MgO in Fm-3m, recoiling Mg atom, bonded to 6 O, 184-atom cell at 0 K, kicked along [-0.03 0.87 1], 41° from pointing at a bonded neighbour, on a line that passes 0.2 Å from the Mg atom 3.0 Å ahead by r²SCAN molecular dynamics (remark: not checked against measurements; may depend on the cell's size, as an interstitial ended nearer an image of its vacancy) => stored energy of the relaxed damage for a recoil energy of 39.1 eV 9.89 eV
AlN in P63mc, recoiling N atom, wurtzite structure, bonded to 4 Al, 192-atom cell at 0 K, kicked along [-0.37 1 -0.63 0.32], 20° from pointing at a bonded neighbour, on a line that passes 0.7 Å from the Al atom 1.8 Å ahead, one trajectory after a recoil of 39.1 eV by r2SCAN (remark: not checked against measurements) => stored energy of the relaxed damage 9.42 eV
Si3N4, recoiling N atom, β-Si3N4 structure, off the threefold axes, bonded to 3 Si, 182-atom cell at 0 K, kicked along [-0.5 1 -0.5 -0.02], 62° from pointing at a bonded neighbour, on a line that passes 0.0 Å from the N atom 4.8 Å ahead, one trajectory after a recoil of 29.7 eV by RPBE on r²SCAN geometries (remark: not checked against measurements) => stored energy of the relaxed damage 9.44 eV
SiO₂, recoiling O atom, α-quartz type, PKA coordinated by 2 Si, 180-atom supercell, 0 K, recoil direction [0.45 0.55 -1 -0.62], 48° from the direction to a bonded neighbor, impact parameter 0.6 Å with the O atom 4.5 Å ahead, PKA energy 22.6 eV, single trajectory by RPBE on r²SCAN geometries (remark: not checked against measurements) => stored energy of the relaxed damage 7.34 eV
Al₂O₃, recoiling Al atom, corundum lattice, primary knock-on atom with 6 bonds to O, 190-atom simulation cell at 0 K, initial velocity along [1 -0.81 -0.19 -0.49], 39° off the direction of a bond partner, impact parameter 0.7 Å for the Al atom 3.1 Å ahead, one run at a recoil energy of 56.3 eV by HSE06 on r²SCAN geometries (remark: not checked against measurements) => stored energy of the relaxed damage 7.14 eV
SiC in P63mc, recoiling Si atom, 4H polytype, on one of the polytype's inequivalent sites, bonded to 4 C, 192-atom cell at 0 K, kicked along [1 -0.01 -0.99 -0.23], 4° from pointing at a bonded neighbour, on a line that passes 0.1 Å from the C atom 1.9 Å ahead, one trajectory after a recoil of 20.6 eV by PBEsol on r²SCAN geometries (remark: not checked against measurements) => stored energy of the relaxed damage 9.76 eV
C in Fd-3m, recoiling C atom, E_PKA = 46.9 eV, one run, T = 0 K, 184 atoms, CN = 4 (C), initial velocity along [0.69 1 -0.38], 54° off the PKA→bonded neighbor vector, impact parameter b = 0.8 Å to C 4.3 Å ahead by RPBE on r²SCAN geometries (remark: not checked against measurements; run without spin, though a magnetic state lies lower) => stored energy of the relaxed damage 18.48 eV
Si₂N₂O, recoiling O atom, sinoite structure, c < b < a, PKA bonded to 2 Si, 200-atom supercell, 0 K, recoil away from a neighbor about 3° off their bond axis, 29° from the direction to a bonded neighbor, 99° from the c axis, impact parameter 0.5 Å with the N atom 2.7 Å ahead, single trajectory, PKA energy 20.6 eV by PBEsol on r²SCAN geometries (remark: not checked against measurements) => stored energy of the relaxed damage 7.79 eV
GaAs in F-43m, recoiling As atom, E_PKA = 14.3 eV, one run, T = 0 K, 144 atoms, CN = 4 (Ga), initial velocity along [1 0.08 0.09], 55° off the PKA→bonded neighbor vector, impact parameter b = 1.5 Å to Ga 4.5 Å ahead by r2SCAN (remark: not checked against measurements) => stored energy of the relaxed damage 7.17 eV
SiGe in F-43m, recoiling Si atom, bonded to 4 Ge, 144-atom cell at 0 K, kicked along [1 1 0.17], 28° from pointing at a bonded neighbour, on a line that passes 0.5 Å from the Si atom 3.9 Å ahead, one trajectory after a recoil of 22.6 eV by HSE06 on r²SCAN geometries (remark: not checked against measurements) => stored energy of the relaxed damage 2.97 eV
HfO₂, recoiling O atom, monoclinic baddeleyite structure, axes a < b < c, β = 99°, bonded to 3 Hf, 192-atom cell at 0 K, kicked about 3° off the line of one of its bonds, away from that neighbour, 33° from pointing at a bonded neighbour, 112° from the c axis, on a line that passes 1.0 Å from the O atom 2.3 Å ahead by r²SCAN molecular dynamics (remark: not checked against measurements) => stored energy of the relaxed damage for a recoil energy of 29.7 eV 4.83 eV